formula	symmetry	case	method	remark	highest phonon wavenumber at q = 0 (without LO–TO splitting) [cm⁻¹]
Mg6HgO7	I4/mmm	-	SevenNet-0 (machine-learned potential)	without LO-TO splitting	597
Ga2AlPAs2	I-4m2, #119	(001) in-plane biaxial strain of -0.8%	PBEsol	without LO-TO splitting	392